Simulation summary

Li2PbMnF6 in R3 was studied in r²SCAN+U, where its effective mass of conduction electrons within the a–b plane equals 1.1 m0 and its electron mass parallel to the c-axis equals 0.56 m0.